First-principles data

Calculations on CH3CH2OH(ad) → CH2CH2OH(ad) + H(ad) on EtCp/Ru(0001) (EtCp precoverage 1.9 × 10¹⁴ cm⁻²) (simulation cell of 1.59 nm² in the surface plane) with RPBE//rev-vdW-DF2 yield a reverse activation barrier from the separately adsorbed products of 1.49 eV.
Calculations on SiH2Cl2* → SiHCl2* + H* on Si-precovered Ni/Si-terminated NiSi(111) (2.6 Si/nm²) (simulation cell of 1.16 nm² in the surface plane) with RPBE//rev-vdW-DF2 yield a reverse activation barrier from the separately adsorbed products of 1.24 eV and an apparent activation energy relative to the gas-phase reactant of 0.71 eV.
With RPBE//rev-vdW-DF2, we obtain for CH4* → CH3* + H* on Mo(110) at a CH3 precoverage of 7.1 nm⁻² (simulation cell of 1.12 nm² in the surface plane) (remark: the layer rearranges into a higher form than its reference, and a lower one may exist) a reverse activation barrier from the separately adsorbed products of 0.97 eV, an apparent activation energy relative to the gas-phase reactant of 1.88 eV and a change in transition-state energy from the clean surface, with both energies relative to the gas of 0.74 eV.
Calculations on SiH2Cl2* → SiHCl2* + H* on Si-terminated C54-TiSi2(111) with preadsorbed N(CH3)2 at 3.7 nm⁻² (simulation cell of 1.36 nm² in the surface plane) with optB88-vdW//rev-vdW-DF2 (remark: the same calculation in rev-vdW-DF2 missed its lab check on clean surfaces' barriers; the layer rearranges into a higher form than its reference, and a lower one may exist) yield a reverse activation barrier from the separately adsorbed products of 0.92 eV and an apparent activation energy relative to the gas-phase reactant of 0.02 eV.
Calculations on the reaction NH* + O* → OH* + N* on Si-terminated CoSi2(111) precovered with 16.1 Si per nm² (simulation cell of 1.12 nm² in the surface plane) with r²SCAN+rVV10//rev-vdW-DF2 (remark: the same calculation in rev-vdW-DF2 missed its lab check on clean surfaces' barriers; the surface itself rearranges) yield a reverse activation barrier from the separately adsorbed products of 0.80 eV.
Calculations on the reaction Al(CH3)3* → Al(CH3)2* + CH3* on Al-terminated θ-CuAl2(001) precovered with 2.2 acac per nm² (1.83 nm² cell, acac: acetylacetonate) with RPBE//rev-vdW-DF2 (remark: the surface itself rearranges; the layer rearranges into a higher form than its reference, and a lower one may exist; the layer has a lower arrangement that the search missed; the barrier may be too low, as DFT didn't follow the whole path; getting through the layer probably has a higher barrier) yield a reverse activation barrier from the separately adsorbed products of 0.88 eV.
Calculations on the reaction C2H2* → 2 CH* on Si-terminated tetragonal MoSi2(112) precovered with 7.3 Si per nm² (1.24 nm² cell) with RPBE//rev-vdW-DF2 (remark: the barrier may be too high, as the path starts above the reactants' lowest state; the surface itself rearranges; counts from the reactant's rearranged layer; the top may be too high, as its layer is in a higher form than the reactant's; the search may have missed a lower arrangement of the layer) yield a reverse activation barrier from the separately adsorbed products of 1.52 eV, an apparent activation energy relative to the gas-phase reactant of 0.06 eV and a change in transition-state energy from the clean surface, with both energies relative to the gas of 0.57 eV.
With rev-vdW-DF2, we obtain for BH3* → BH2* + H* on acac-precovered Rh(111) (1.3 acac/nm²) (1.57 nm² cell, acac: acetylacetonate) (remark: this method missed its lab check on clean surfaces' barriers; a bond is so stretched that an adsorbate may be little more than its pieces) a reverse activation barrier from the separately adsorbed products of 0.23 eV.
With r²SCAN+rVV10//rev-vdW-DF2, we obtain for the reaction Co(tmeda)Cl* → CoCl* + tmeda* on Co/Si-terminated CoSi(100) precovered with 15.4 Si per nm² (1.56 nm² cell, tmeda: tetramethylethylenediamine) (remark: the same calculation in rev-vdW-DF2 missed its lab check on clean surfaces' barriers; the surface itself rearranges; the layer rearranges into a higher form than its reference, and a lower one may exist; an adsorbed state may be short-lived; the saddle has no imaginary mode on a rigid slab; the layer is metastable; a lower path, on which other bonds change too, may exist; DFT didn't follow the whole path; the saddle is mainly another motion than the bond's breaking; the slab's lower magnetic state isn't used) a reverse activation barrier from the separately adsorbed products of 1.09 eV.
Calculations on the reaction Sc(Cp)* → Sc(cyclo[CCHCHCHCH])* + H* on Al/Sc-terminated Al3Sc(111) precovered with 13.8 Al per nm² (simulation cell of 1.16 nm² in the surface plane) with rev-vdW-DF2 (remark: this method missed its lab check on clean surfaces' barriers; the surface itself rearranges) yield a reverse activation barrier from the separately adsorbed products of 1.19 eV.
With RPBE//rev-vdW-DF2, we obtain for the reaction CH3OH* → CH3* + OH* on Ir(111) precovered with 1.9 (EtCp) per nm² (simulation cell of 1.61 nm² in the surface plane) a reverse activation barrier from the separately adsorbed products of 2.49 eV and an apparent activation energy relative to the gas-phase reactant of 2.51 eV.
With rev-vdW-DF2, we obtain for the reaction Ru(cyclo[C(CHCH3)CHCHCHCH])* → Ru* + cyclo[C(CHCH3)CHCHCHCH]* on Al-terminated RuAl(100) precovered with 7.4 Al per nm² (simulation cell of 1.07 nm² in the surface plane) (remark: this method missed its lab check on clean surfaces' barriers; an adsorbed state may be short-lived; a lower path, on which other bonds change too, may exist; only an estimate, as no saddle converged) a reverse activation barrier from the separately adsorbed products of 0.97 eV.
Calculations on the reaction HCl* → Cl* + H* on Al/Ni-terminated NiAl(110) precovered with 8.5 O per nm² (simulation cell of 0.94 nm² in the surface plane) with RPBE//rev-vdW-DF2 (remark: the surface itself rearranges; the layer rearranges into a higher form than its reference, and a lower one may exist; the barrier may be too high, as the path starts above the reactants' lowest state) yield a reverse activation barrier from the separately adsorbed products of 1.10 eV.